Task: estimate the DFT-r2SCAN result for S-for-Al substitution at the Σ7 (321)[-111] STGB of CsCl-type NiAl (solute at the Al site with the most free volume, 1 atom per 0.92 nm²) (remark: not checked against measurements).
Answer: segregation energy relative to a substitutional site in bulk NiAl (negative = favorable segregation) -0.93 eV